Compound & Space group & Theory & Magnetization M [μB per atom] \\
\hline
Sb3Te2S & P-3m1 & r²SCAN+rVV10 & 0.00 \\